Simulation summary

r2SCAN+rVV10 predicts that Lu$_2$Cs$_3$Cl$_9$ in R-3c has a constant-volume specific heat (Cv, 298 K) of 0.313 J/g·K. r2SCAN and HSE06 gives MgPt$_3$S$_6$O$_{24}$ in R3 a highest longitudinal piezoelectric constant e of 0.26 C/m2, a highest longitudinal piezoelectric charge constant d of 5.3 pC/N, a maximum shear piezoelectric coefficient d of 6.2 pC/N, a magnitude of the hydrostatic piezoelectric coefficient d$_h$ of 2.5 pC/N, a largest longitudinal piezoelectric voltage constant of 84.2 mV m/N and a maximum thickness-mode electromechanical coupling coefficient k_t² of 1.6 %. r2SCAN+rVV10 gives VWSe2S2 in P-6m2 a ⟨ω$_{ph}$⟩ of 239 cm^-1, an equivalent Debye temperature for the first phonon frequency moment of 459 K, a maximum phonon gap of 36 cm^-1, a zero-point vibrational energy (ZPVE) of 44.5 meV/atom and a constant-volume specific heat (Cv, 298 K) of 0.289 J/g·K. r2SCAN+rVV10 gives SrBa$_4$Te$_5$ in R-3m (absolute temperature 600 K) a lattice thermal conductivity of 2.8 W/m·K, an isotopically pure lattice thermal conductivity of 2.8 W/m·K, a κ$_L$ at 100 nm grain size of 2.3 W/m·K, a thermal diffusivity of the lattice of 2.8 mm²/s, a C$_V$ of 0.98 MJ/(m³ K) and a heat-capacity-weighted phonon–phonon linewidth in per cent of frequency of 2.4.